amorphous GaZnO_x (Ga/Zn = 1/5), Zn atom (bonded to 4 O; 3.83 Å from the defect) at an O vacancy holding one H (charge -1; as H on metal; the missing O was bonded to 1 Ga and 3 Zn; nearest metals Ga at 1.7 Å, Zn at 1.8 Å, Zn at 2.3 Å, Zn at 2.6 Å and Zn at 3.1 Å) / r2SCAN (remark: such values missed their lab check; a learned potential made the glass; it may ionize in a larger cell; metals trap two of the electrons, and in HSE06 such forms are almost never as stable as charge +1; the sign means little, as η is near 1) / quadrupole coupling C_Q of ⁶⁷Zn -21.4 MHz / field-gradient asymmetry η 0.95
amorphous multicomponent oxide with In, Ga and Zn cations in a mole ratio of 5:1:6, Zn atom (bonded to 4 O; 3.75 Å from the defect) at an O vacancy with one H 2.7 Å away (charge -1; as H on metal; the missing O was bonded to 2 In and 2 Zn; the metals nearest to the vacant site are In at 1.7 Å, Zn at 1.9 Å, In at 2.0 Å, Zn at 2.7 Å and Ga at 3.6 Å) / LAK on r²SCAN geometries (remark: such values missed their lab check; a learned potential made the glass; it may ionize in a larger cell; metals trap two of the electrons, and in HSE06 such forms are almost never as stable as charge +1) / quadrupole coupling C_Q of ⁶⁷Zn 17.4 MHz
amorphous Ga-Zn oxide (Ga:Zn = 1:2), Zn atom (bonded to 4 O at 1.90 to 2.17 Å), defect-free, quenched sample 5 / HSE06 on r²SCAN geometries (remark: such values missed their lab check; a learned potential made the glass) / quadrupole coupling C_Q of ⁶⁷Zn -29.4 MHz
amorphous InZnO_x (In/Zn = 1/3), Zn atom (with a share of the trapped electrons; neighbours O at 1.96 and 1.98 Å; nearest metal Zn at 2.53 Å; 1.5 Å from the defect) at an O vacancy (charge 0; the missing O was bonded to 4 Zn; nearest metals Zn at 1.2 Å, Zn at 1.5 Å, Zn at 2.6 Å, Zn at 3.0 Å and Zn at 3.0 Å) / r2SCAN (remark: such values missed their lab check; a learned potential made the glass; it may ionize in a larger cell; includes a lasting rearrangement of the glass) / quadrupole coupling C_Q of ⁶⁷Zn 39.3 MHz / field-gradient asymmetry η 0.30
amorphous Ga-Zn oxide (Ga:Zn = 1:1), Zn atom (bonded to 4 O; 3.95 Å from the defect) at interstitial H (charge -1; as H on metal; nearest metals Zn at 1.6 Å, Zn at 1.8 Å, Ga at 3.1 Å, Ga at 3.1 Å and Zn at 3.3 Å) / LAK on r²SCAN geometries (remark: such values missed their lab check; a learned potential made the glass; usually not the lowest form at this charge) / quadrupole coupling C_Q of ⁶⁷Zn 26.3 MHz
amorphous multicomponent oxide with In, Ga and Zn cations in a mole ratio of 1:3:6, Zn atom (bonded to 4 O; 2.70 Å from the defect) at interstitial H (charge -1; as a hydroxyl; nearest metals Zn at 2.3 Å, Zn at 2.3 Å, Zn at 2.6 Å, Zn at 2.7 Å and In at 2.8 Å) / r2SCAN (remark: such values missed their lab check; a learned potential made the glass; metals trap two of the electrons, and in HSE06 such forms are almost never as stable as charge +1) / quadrupole coupling C_Q of ⁶⁷Zn -18.7 MHz / field-gradient asymmetry η 0.89
amorphous multicomponent oxide with In, Ga and Zn cations in a mole ratio of 2:1:3, Zn atom (bonded to 4 O; 3.55 Å from the defect) at an O vacancy holding one H (charge -1; as H on metal; the missing O was bonded to 2 In and 2 Zn; nearest metals Zn at 1.5 Å, In at 1.7 Å, Zn at 2.1 Å, In at 2.5 Å and In at 3.5 Å) / LAK on r²SCAN geometries (remark: such values missed their lab check; a learned potential made the glass; it may ionize in a larger cell; metals trap two of the electrons, and in HSE06 such forms are almost never as stable as charge +1) / quadrupole coupling C_Q of ⁶⁷Zn 26.9 MHz
amorphous GaZnO_x (Ga/Zn = 2/1), Zn atom (bonded to 4 O; 3.97 Å from the defect) at interstitial H (charge -1; as H on metal; nearest metals Ga at 1.6 Å, Zn at 1.8 Å, Zn at 3.0 Å, Ga at 3.4 Å and Ga at 3.4 Å) / HSE06 on r²SCAN geometries (remark: such values missed their lab check; a learned potential made the glass; usually not the lowest form at this charge) / quadrupole coupling C_Q of ⁶⁷Zn 18.4 MHz
amorphous multicomponent oxide with In, Ga and Zn cations in a mole ratio of 1:1:4, Zn atom (bonded to 4 O; 3.88 Å from the defect) at an O vacancy (charge +2; the missing O was bonded to 1 In and 2 Zn; nearest metals Zn at 1.9 Å, Zn at 2.2 Å, Zn at 2.6 Å, In at 3.0 Å and In at 3.4 Å) / LAK on r²SCAN geometries (remark: such values missed their lab check; a learned potential made the glass) / quadrupole coupling C_Q of ⁶⁷Zn -15.5 MHz
amorphous InZnO_x (In/Zn = 1/5), Zn atom (bonded to 4 O at 1.90 to 2.12 Å), pristine structure from quench run 6 / r2SCAN (remark: such values missed their lab check; a learned potential made the glass) / quadrupole coupling C_Q of ⁶⁷Zn -25.0 MHz / field-gradient asymmetry η 0.59
amorphous InZnO_x (In/Zn = 1/2), Zn atom (bonded to 4 O at 1.94 to 2.00 Å), pristine structure from quench run 4 / r2SCAN (remark: such values missed their lab check; a learned potential made the glass) / quadrupole coupling C_Q of ⁶⁷Zn 18.4 MHz / field-gradient asymmetry η 0.08
amorphous multicomponent oxide with In, Ga and Zn cations in a mole ratio of 1:1:2, Zn atom (bonded to 4 O at 1.94 to 2.08 Å), pristine structure from quench run 7 / r2SCAN (remark: such values missed their lab check; a learned potential made the glass) / quadrupole coupling C_Q of ⁶⁷Zn 34.0 MHz / field-gradient asymmetry η 0.81
amorphous In-Ga-Zn oxide (In:Ga:Zn = 3:2:1), Zn atom (bonded to 6 O; to 5 O without the defect; 3.01 Å from the defect) at interstitial H (charge -1; as a hydroxyl; nearest metals Zn at 2.4 Å, Zn at 2.6 Å, Ga at 2.7 Å, In at 2.7 Å and In at 3.0 Å) / LAK on r²SCAN geometries (remark: such values missed their lab check; a learned potential made the glass; metals trap two of the electrons, and in HSE06 such forms are almost never as stable as charge +1; includes a lasting rearrangement of the glass) / quadrupole coupling C_Q of ⁶⁷Zn 13.5 MHz
amorphous multicomponent oxide with In, Ga and Zn cations in a mole ratio of 3:1:1, Zn atom (bonded to 4 O; to 5 O without the defect; 2.53 Å from the defect) at an O vacancy with one H 3.4 Å away (charge -1; as H on metal; the missing O was bonded to 2 In, 1 Ga and 1 Zn; the metals nearest to the vacant site are In at 1.9 Å, In at 1.9 Å, In at 2.5 Å, Zn at 2.5 Å and Ga at 3.3 Å) / HSE06 on r²SCAN geometries (remark: such values missed their lab check; a learned potential made the glass; metals trap two of the electrons, and in HSE06 such forms are almost never as stable as charge +1) / quadrupole coupling C_Q of ⁶⁷Zn 34.0 MHz
amorphous multicomponent oxide with In, Ga and Zn cations in a mole ratio of 2:1:2, Zn atom (bonded to 4 O at 1.96 to 2.06 Å), pristine structure from quench run 5 / r2SCAN (remark: such values missed their lab check; a learned potential made the glass) / quadrupole coupling C_Q of ⁶⁷Zn 38.3 MHz / field-gradient asymmetry η 0.32
amorphous multicomponent oxide with In, Ga and Zn cations in a mole ratio of 4:1:1, Zn atom (bonded to 4 O at 1.94 to 2.11 Å), pristine structure from quench run 6 / r2SCAN (remark: such values missed their lab check; a learned potential made the glass; the sign means little, as η is near 1) / quadrupole coupling C_Q of ⁶⁷Zn -17.7 MHz / field-gradient asymmetry η 0.94
amorphous multicomponent oxide with In, Ga and Zn cations in a mole ratio of 10:1:1, Zn atom (bonded to 4 O; 2.08 Å from the defect) at an O vacancy (charge 0; the missing O was bonded to 2 Ga and 1 Zn; nearest metals Ga at 1.5 Å, Ga at 1.7 Å, Zn at 2.1 Å, Ga at 3.2 Å and In at 3.5 Å) / r2SCAN (remark: such values missed their lab check; a learned potential made the glass; it may ionize in a larger cell) / quadrupole coupling C_Q of ⁶⁷Zn 22.2 MHz / field-gradient asymmetry η 0.85
amorphous InZnO_x (In/Zn = 2/1), Zn atom (bonded to 4 O; 3.98 Å from the defect) at an O vacancy with one H 3.3 Å away (charge -1; as H on metal; the missing O was bonded to 3 In and 1 Zn; the metals nearest to the vacant site are In at 1.8 Å, In at 1.9 Å, In at 2.0 Å, In at 3.4 Å and In at 3.5 Å) / HSE06 on r²SCAN geometries (remark: such values missed their lab check; a learned potential made the glass; metals trap two of the electrons, and in HSE06 such forms are almost never as stable as charge +1) / quadrupole coupling C_Q of ⁶⁷Zn 22.0 MHz
amorphous multicomponent oxide with In, Ga and Zn cations in a mole ratio of 3:1:2, Zn atom (bonded to 4 O; to 5 O without the defect; 2.60 Å from the defect) at an O vacancy holding two H (charge 0; as two H on metals; the missing O was bonded to 4 In; nearest metals In at 2.1 Å, In at 2.2 Å, In at 2.5 Å, In at 2.5 Å and Ga at 3.6 Å) / r2SCAN (remark: such values missed their lab check; a learned potential made the glass) / quadrupole coupling C_Q of ⁶⁷Zn -24.9 MHz / field-gradient asymmetry η 0.56
amorphous GaZnO_x (Ga/Zn = 5/1), Zn atom (bonded to 4 O; 3.93 Å from the defect) at an O vacancy (charge 0; the missing O was bonded to 3 Ga; nearest metals Ga at 1.5 Å, Ga at 1.6 Å, Ga at 2.1 Å, Ga at 3.6 Å and Ga at 3.7 Å) / HSE06 on r²SCAN geometries (remark: such values missed their lab check; a learned potential made the glass) / quadrupole coupling C_Q of ⁶⁷Zn 44.1 MHz
amorphous InZnO_x (In/Zn = 1/1), Zn atom (bonded to 4 O at 1.87 to 2.19 Å), pristine structure from quench run 6 / r2SCAN (remark: such values missed their lab check; a learned potential made the glass) / quadrupole coupling C_Q of ⁶⁷Zn 27.7 MHz / field-gradient asymmetry η 0.84